Calculated properties

Compound & Case & Functional & Remark & Result \\
\hline
amorphous In-Ga-Zn oxide (In:Ga:Zn = 3:1:1) & O atom (neighbours Ga at 1.88 Å (which has 4 O), Ga at 2.09 Å (5 O), In at 2.15 Å (5 O)), defect-free, quenched sample 6, 1 eV broadening, energy scale calibrated to ZnO's measured peak & r2SCAN with half a core hole & such values missed their lab check; a learned potential made the glass & O K-edge absorption threshold (taken at a cross-section of 0.25 Mb) 531.57 eV; centroid energy of the O K-edge absorption spectrum between 528 and 548 eV 538.61 eV; E_peak (O K-edge XAS, peak 1 of 3) 534.1 eV; energy of the 2nd of 3 peaks in the O K-edge XANES 538.7 eV; hν at O K-edge XAS peak 3 of 3 546.0 eV \\
amorphous In-Ga oxide (In:Ga = 2:1) & O atom (neighbours Ga at 1.80 Å (which has 4 O), In at 2.05 Å (6 O), In at 2.11 Å (6 O)), defect-free, quenched sample 1, rearranged to a lower form, 1 eV broadening, energy scale calibrated to ZnO's measured peak & r2SCAN with half a core hole & such values missed their lab check; a learned potential made the glass & O K-edge absorption threshold (taken at a cross-section of 0.25 Mb) 531.70 eV; centroid energy of the O K-edge absorption spectrum between 528 and 548 eV 539.06 eV; E_peak (O K-edge XAS, peak 1 of 2) 534.3 eV; energy of the 2nd of 2 peaks in the O K-edge XANES 540.3 eV \\
amorphous oxide with a metal composition of In:Ga:Zn = 1:1:2 & O atom (neighbours Ga at 1.82 Å (which has 4 O), Ga at 1.86 Å (4 O), Zn at 2.03 Å (4 O)), no defects, quench #5, broadening = 1 eV, energy calibrated to expt. ZnO peak & LAK with a full core hole on r2SCAN geometries & such values missed their lab check; a learned potential made the glass & O K-edge absorption threshold (taken at a cross-section of 0.25 Mb) 532.75 eV; centroid energy of the O K-edge absorption spectrum between 528 and 548 eV 538.49 eV; E_peak (O K-edge XAS, peak 1 of 2) 535.6 eV; energy of the 2nd of 2 peaks in the O K-edge XANES 546.4 eV \\
amorphous oxide with a metal composition of In:Ga:Zn = 1:4:1 & O atom (neighbours Ga at 1.91 Å (which has 4 O), Zn at 1.98 Å (4 O), In at 2.12 Å (6 O), In at 2.24 Å (5 O)), no defects, quench #7, broadening = 1 eV, energy calibrated to expt. ZnO peak & LAK with a full core hole on r2SCAN geometries & such values missed their lab check; a learned potential made the glass & O K-edge absorption threshold (taken at a cross-section of 0.25 Mb) 532.67 eV; centroid energy of the O K-edge absorption spectrum between 528 and 548 eV 538.53 eV; E_peak (O K-edge XAS, peak 1 of 2) 534.1 eV; energy of the 2nd of 2 peaks in the O K-edge XANES 538.1 eV \\